compound  symmetry  case  functional  remark  result
CaMg$_4$Ir  Pmma  neutral iridium-on-magnesium antisite defect (IrMg) (site 1 of 3), 24-atom host supercell, chemical potentials taken from the elemental phases  r2SCAN+rVV10  doubtful: it includes the strain energy of another functional's geometry  ΔE$_f$ 0.51 eV
CoNi$_2$  I4/mmm  copper-for-cobalt substitution (CuCo), 1-in-9 replacement  DFT-PBEsol  -  electronic DOS in a window of about ±0.4 eV centered on the Fermi energy 1.202 states/eV per atom; spin polarization around the Fermi energy -64.26 %; total spin moment per cell 23.79 μB; largest atomic spin magnetic moment 1.677 μB
IrRh$_6$Pd  P4/mmm  copper-for-palladium substitution (CuPd), 1-in-4 replacement  DFT-HSE06  -  electronic DOS in a window of about ±0.4 eV centered on the Fermi energy 0.859 states/eV per atom
SrRhZnIn  R3m  neutral indium-on-zinc antisite defect (InZn), 32-atom host supercell, chemical potentials taken from the elemental phases  DFT-HSE06  doubtful: it includes the strain energy of another functional's geometry  ΔE$_f$ -0.06 eV